Simulation summary

| compound | space group | functional | net magnetic moment μ [μB/atom] |
|---|---|---|---|
| silver manganese plutonium oxide (AgMnPuO6) | P-31c, trigonal | r2SCAN+U | 0.4 |
| manganese cobalt gallium nitride (MnCo2GaN) | P4/mmm, tetragonal | r2SCAN | 1.0 |
| Ni-Pt compound Ni5Pt4 | C2/m, monoclinic | r2SCAN | 0.6 |
| cerium americium nitride (Ce2AmN3) | Immm, orthorhombic | r2SCAN | 0.0 |